DFT results

We ran r2SCAN+rVV10 on Ag2HgSnTe3S in Cm, No. 8 and found that its shear modulus is 12.6 GPa, its Young's modulus is 34.3 GPa, its Poisson ratio is 0.36, its density is 6.44 g/cm³, its hydrostatic bulk modulus is 39.7 GPa and its universal anisotropy index is 1.2.

When NiTc2O8 in P-3m1 is calculated with r2SCAN+U+rVV10, the mean electron mass is 5.00 electron masses.

When C<sub>20</sub>H<sub>28</sub>Br<sub>2</sub>N<sub>8</sub> in P-1 is calculated with r2SCAN+rVV10, the hole mass (along a) is 1.3 m_e.

When Sr2Cu4InGa3 in P-4m2 is calculated with r2SCAN, the density is 6.39 g/cm³.

When Y4CNS2 in P-3m1 is calculated with r2SCAN, the mean Bader basin volume (Y) is 14.3 Å³, the mean Bader basin volume (C) is 20.4 Å³, the mean Bader basin volume (N) is 17.8 Å³ and the mean Bader basin volume (S) is 26.4 Å³.

When ZrCoPtZn in F-43m is calculated with r2SCAN, the bulk modulus is 165 GPa.

We ran r2SCAN+rVV10 on CaAuBi in R3m and found that its plasma frequency is 2.03 eV, its rms Fermi velocity is 4.45 ×10⁵ m/s, its resistivity times mean free path is 55.4 ×10⁻¹⁶ Ω m², its lowest plasma frequency is 2.02 eV, its highest plasma frequency is 2.06 eV and its resistivity times mean free path along best axis is 51.8 ×10⁻¹⁶ Ω m².

When CaPtIrO<sub>6</sub> in P-31c is calculated with r2SCAN, the elastic constant (C11) is 231 GPa, the elastic constant (C12) is 124 GPa, the elastic constant (C13) is 74.9 GPa, the elastic constant (C33) is 103 GPa, the elastic constant (C44) is 48.5 GPa and the elastic constant (C15) is 7.5 GPa.

When LaAcPa<sub>2</sub>O<sub>8</sub> in I-4m2 is calculated with r2SCAN, the field gradient Vzz (La) is 7.14 ×10²¹ V/m², the field gradient's asymmetry (La) is 0.00, the quadrupole coupling size (La) is 35.6 MHz, the highest NQR line (La) is 7.62 MHz, the field gradient Vzz (Ac) is 15.4 ×10²¹ V/m² and the field gradient's asymmetry (Ac) is 0.00.

We ran r2SCAN on ScPd<sub>12</sub>Sn<sub>3</sub> in P4/mmm and found that its mean Bader charge (Sc) is 1.67 e, its mean Bader charge (Pd) is -0.36 e and its mean Bader charge (Sn) is 0.88 e.

When BaGeP<sub>2</sub> in I-42d is calculated with r2SCAN+rVV10 shifted to the HSE06 gap, the refractive index at long wavelengths is 3.10, the electronic permittivity is 9.61, the refractive index at 589 nm is 3.69, the birefringence at long wavelengths is 0.369, the birefringence at 589 nm is 0.354 and the onset of direct absorption at 1 per μm is 2.10 eV.

When ScIrGa5 in P4/mmm is calculated with r2SCAN, the states at the Fermi level is 0.29 per eV per atom.

We ran r2SCAN on CoRh<sub>6</sub>Ga in C2/m and found that its states at the Fermi level is 0.73 per eV per atom.

When Rb<sub>2</sub>CaPbCl<sub>6</sub> in P2<sub>1</sub>/c is calculated with r2SCAN+rVV10 shifted to the HSE06 gap, the refractive index at long wavelengths is 1.74, the electronic permittivity is 3.04, the refractive index at 589 nm is 1.78, the birefringence at long wavelengths is 0.007, the birefringence at 589 nm is 0.008 and the Abbe number is 30.

We ran r2SCAN on Mg<sub>6</sub>Pd<sub>5</sub>In in Immm and found that its permittivity at 633 nm (ε1) is -11 and its permittivity at 633 nm (ε2) is 6.6.

We ran r2SCAN + spin-orbit coupling on Ag2InF5 in Pnma and found that its valence spin splitting is 0.00 meV, its valence spin splitting coefficient α is 0.00 eV Å, its conduction spin splitting is 0.00 meV and its conduction spin splitting coefficient α is 0.00 eV Å.

We ran r2SCAN+rVV10 on C<sub>6</sub>H<sub>10</sub>Cl<sub>2</sub>N<sub>2</sub>O in P-1 and found that its shear modulus is 7.2 GPa, its Young's modulus is 19.1 GPa, its Poisson ratio is 0.33, its density is 1.61 g/cm³, its hydrostatic bulk modulus is 16.5 GPa and its universal anisotropy index is 3.0.

We ran r2SCAN+rVV10 on PdSeICl in P-1 and found that its energy above hull is 31 meV/atom, its cohesive energy is 2.87 eV/atom, its density is 5.41 g/cm³ and its formation energy with spin-orbit coupling is -0.388 eV/atom.

We ran r2SCAN shifted to the HSE06 gap + spin-orbit coupling on BiCl<sub>3</sub> in Pnma and found that its refractive index at long wavelengths is 2.25, its electronic permittivity is 5.04, its refractive index at 589 nm is 2.37, its birefringence at long wavelengths is 0.081, its birefringence at 589 nm is 0.102 and its Abbe number is 13.

We ran r2SCAN on Mg<sub>2</sub>PtGe in P2<sub>1</sub>/m and found that its width of hyperbolic range is 0.00 eV and its mean interband ε2 from 800 to 2500 nm is 27.

We ran r2SCAN+rVV10 on MnTiTe<sub>4</sub> in C2/m and found that its site moments (Mn) is 3.69 μB and its site moments (Ti) is 0.21 μB.

We ran r2SCAN on Ra<sub>3</sub>Ge<sub>2</sub>B<sub>6</sub>O<sub>16</sub> in P-1 and found that its mean Bader basin volume (Ra) is 26.9 Å³, its mean Bader basin volume (Ge) is 7.7 Å³, its mean Bader basin volume (B) is 1.3 Å³ and its mean Bader basin volume (O) is 14.4 Å³.

When MgCrNi<sub>6</sub> in P4/mmm is calculated with r2SCAN, the quadrupole coupling size (Cr) is 1.22 MHz and the highest NQR line (Cr) is 0.608 MHz.

When C11H11CuNO7 in P-1 is calculated with r2SCAN+rVV10, the mean Bader basin volume (N) is 13.0 Å³, the mean Bader basin volume (H) is 3.7 Å³, the mean Bader basin volume (Cu) is 9.9 Å³, the mean Bader basin volume (C) is 8.8 Å³ and the mean Bader basin volume (O) is 17.2 Å³.